Compound & Case & Method & Remark & ¹⁷⁷Hf Fermi contact hyperfine interaction [MHz] & Dipolar ¹⁷⁷Hf hyperfine coupling constant T (A∥ = a$_{iso}$ + 2T) [MHz] \\
\hline
baddeleyite-type HfO$_2$ & C$_\text{O}$-Lu$_\text{Hf}$, charge +2, spin 1/2, on the O site with 3 Hf at a mean 2.08 Å, about C1 symmetry, nucleus: Hf with 6 O at 2.03 to 2.28 Å and 1 C at 2.50 Å, 2.5 Å from the atom with the most spin & DFT-HSE06 & the isotropic part lacks core polarization & 63.5 & 6.59 \\